formula & space group & functional & E$_{f}$ [eV atom⁻¹] \\
\hline
TiNF & P4/nmm & r2SCAN+D4 & -2.39 \\
BaHgPb & P63/mmc & r2SCAN+rVV10 & -0.64 \\